DFT results

At the transition-state theory on ωB97M-V//r2SCAN+rVV10 level, the reaction O-H* + HfCl4 → O-HfCl3* + HCl at a full inhibitor layer of CF3C2H4SH (bound by CF3C2H4SH + OH* → C3H4SF3* + H2O; 3.3 per nm²) on amorphous HfO2 surface bearing 6.7 OH groups per nm² (surface cell area 1.19 nm², p = 10 Pa) (remark: not checked against measurements; an unconfirmed saddle; one patch of a glass that a learned potential made; with estimated vibrations) shows a lg(k/s⁻¹) for the reaction starting from the adsorbed state, 250 °C of 8.0, a lg(k_rev/s⁻¹), T = 250 °C of 9.4 and a log10 of the reaction probability per surface collision at 250 °C of 0.0.